1. Cr1 Fe1 O3 (Pnma, #62): r2SCAN+U density ρ 4.80 g/cm³, energy above the convex hull of competing phases 39 meV per atom [measured: Cr1 Fe1 O3 (R-3c): density = 5 g/cm³]
2. C14 Laves phase NbFe2, (11-22) facet: r2SCAN meta-GGA surface energy σ 2.66 J/m²
3. La2V5Sb3 (R3m): r2SCAN+rVV10 maximum local magnetic moment 1.70 μ_B, saturation magnetization 0.00 T, spin polarization ratio at the Fermi energy (absolute value) 9 %
4. Hf1 Mn1 Mo2 (Cm, #8): r2SCAN meta-GGA maximum local magnetic moment 3.20 μ_B, saturation magnetization 0.00 T, spin polarization ratio at the Fermi energy (absolute value) 0.00 %, ferromagnetic stabilization energy relative to the lowest competing magnetic order -131 meV per magnetic atom